Calculated properties

Q: What does r2SCAN give for the (0001) surface of Cu2Cr3GeS8 (R-3m) (ending in half a plane of Ge over Cu)?
A: The surface energy σ is 0.7 J m⁻².

Q: What does r2SCAN give for monoclinic KAu(SO<sub>4</sub>)<sub>2</sub>(010) surface (C2/c) (terminated by 2 O over 2 O and 2 O)?
A: The surface energy σ is 0.1 J m⁻².